Calculated properties

rev-vdW-DF2 run on reaction Ir(Me-amd)* + H* → Ir* + HMe-amd* on Ir(111), HMe-amd: N,N'-dimethylacetamidine, Me-amd: N,N'-dimethylacetamidinate (remark: the saddle is only one stage's, and another may be higher; DFT didn't follow the whole path) finished: stretched Ir-N bond length in the TS geometry (bond breaking) = 2.67 Å, r(N···H) of the newly forming bond in the transition structure = 1.04 Å, ν_imag of the transition state (magnitude, slab frozen) = 132 cm^-1, net Bader charge of the adsorbate at the transition state = 0.10 e, ΔZPE‡ (forward) = 0.13 eV